A (001) slab of Cs<sub>2</sub>SiTe<sub>3</sub> (C2/m) was studied in r2SCAN+rVV10, where its surface energy γ equals 0.2 J m⁻².

A (001) slab of BaF<sub>4</sub>Pr<sub>2</sub>Te<sub>2</sub> (I4/mmm) was studied in r²SCAN, where its surface energy γ equals 0.1 J m⁻².

Within r2SCAN+rVV10, a (211) slab of Hg<sub>3</sub>I<sub>2</sub>Te<sub>2</sub> (I2<sub>1</sub>3) is found to have a surface energy γ of 0.3 J m⁻².

The (101) surface of LaCu2Ga8 (I4/mmm) was studied in r²SCAN, where its surface energy γ equals 0.9 J m⁻².

Within r2SCAN+rVV10, a (111) slab of ordered Zr<sub>0.5</sub>Ti<sub>0.5</sub>O<sub>2</sub> (Pc) (remark: may be polar) is found to have a surface energy γ of 1.6 J m⁻².

Within r2SCAN+rVV10, the (001) surface of ScAlBr4Cl2 (C2) is found to have a surface energy γ of 0.1 J m⁻².

Within PBEsol, a (111) slab of Au<sub>2</sub>PaSn (Fm-3m) is found to have a surface energy γ of 1.1 J m⁻².

A (210) slab of ordered Sr<sub>2</sub>Zr<sub>0.75</sub>Ti<sub>0.25</sub>GeO<sub>6</sub> (Pm-3m) was studied in r²SCAN, where its surface energy γ equals 1.5 J m⁻².

A (100) slab of Mg<sub>6</sub>O<sub>8</sub>Ti (Fm-3m) was studied in r²SCAN, where its surface energy γ equals 1.1 J m⁻².

Within r2SCAN+rVV10, a (121) slab of Cl<sub>5</sub>Ga<sub>3</sub>O (P-1) is found to have a surface energy γ of 0.1 J m⁻².

A (101) slab of CdGeK<sub>2</sub>Se<sub>4</sub> (Pca2<sub>1</sub>) was studied in r2SCAN+rVV10, where its surface energy γ equals 0.4 J m⁻².

Within r²SCAN, a (11-20) slab of AlSiY (P6<sub>3</sub>/mmc) is found to have a surface energy γ of 1.1 J m⁻².

A (100) slab of Ge<sub>3</sub>P<sub>4</sub> (P-43m) was studied in r²SCAN, where its surface energy γ equals 0.6 J m⁻².

Within r2SCAN+rVV10, a (001) slab of Cl<sub>24</sub>Ge<sub>4</sub>PdRb<sub>6</sub> (C2/m) is found to have a surface energy γ of 0.1 J m⁻².

Within r2SCAN+rVV10, a (01-12) slab of Bi<sub>4</sub>Hf<sub>3</sub>Ir<sub>3</sub>LuNi (R3m) (treated as non-magnetic) is found to have a surface energy γ of 1.7 J m⁻².

A (1 0 0) slab of Be1 Cd1 P4 Zn2 (Pc) was studied in r²SCAN, where its surface energy γ equals 0.6 J m⁻².